## RbLiTb2S4 (Cmcm)
DFT (r2SCAN) results
ΔE_f: -2.14 eV atom⁻¹

## SrBeHf2N4 (Cmcm)
DFT (r2SCAN) results
ΔE_f: -1.74 eV atom⁻¹

## ZrIrAl (Amm2)
DFT (r2SCAN) results
ΔE_f: -0.90 eV atom⁻¹

## Sr3Pd2Sn9 (Immm)
DFT (r2SCAN) results
ΔE_f: -0.43 eV atom⁻¹

## C15H7F3N2OS (P-1)
r2SCAN+rVV10 results
ΔE_f: -0.18 eV atom⁻¹

## La2Pt4AuSn3 (P-4m2)
DFT (r2SCAN) results
ΔE_f: -0.89 eV atom⁻¹

## La3Ru2Sn2 (Immm)
DFT (r2SCAN) results
ΔE_f: -0.56 eV atom⁻¹

## SrNbIr (P4/nmm)
DFT (r2SCAN) results
ΔE_f: -0.40 eV atom⁻¹

## C8H5NiS3Se2 (P21)
r2SCAN+rVV10 results
ΔE_f: 0.15 eV atom⁻¹

## Sc3Ir2Ag (P4/mmm)
DFT (r2SCAN) results
ΔE_f: -0.86 eV atom⁻¹

## Sr2SF2 (P-3m1)
DFT (r2SCAN) results
ΔE_f: -3.50 eV atom⁻¹

## Ag3Cd2PuO6 (C2/m)
r2SCAN+U results
ΔE_f: -1.39 eV atom⁻¹

## VGeSb (P4/nmm)
DFT (r2SCAN) results
ΔE_f: -0.16 eV atom⁻¹

## C10H12S4 (P-1)
r2SCAN+rVV10 results
ΔE_f: 0.00 eV atom⁻¹

## Sr2Mg4Zn3Al (P-4m2)
DFT (r2SCAN) results
ΔE_f: -0.10 eV atom⁻¹

## C16H17NO3 (P-1)
r2SCAN+rVV10 results
ΔE_f: -0.22 eV atom⁻¹

## Ni2TaIn (P4/mmm)
DFT (r2SCAN) results
ΔE_f: -0.18 eV atom⁻¹

## RbCuPdF5 (Pnma)
r2SCAN+U results
ΔE_f: -2.04 eV atom⁻¹

## KNaMoBr6 (P-31c)
r2SCAN+U+rVV10 results
ΔE_f: -1.17 eV atom⁻¹

## Sr5Ca3Mn7TiO24 (Cm)
r2SCAN+U results
ΔE_f: -2.63 eV atom⁻¹

## BaMg4 (I4/mmm)
DFT (r2SCAN) results
ΔE_f: 0.00 eV atom⁻¹

## Ca3PtSn3 (C2/m)
DFT (r2SCAN) results
ΔE_f: -0.86 eV atom⁻¹

## Pb2CoPuO6 (C2/m)
r2SCAN+U results
ΔE_f: -1.82 eV atom⁻¹

## Fe5Pt6Ge (Immm)
DFT (r2SCAN) results
ΔE_f: -0.33 eV atom⁻¹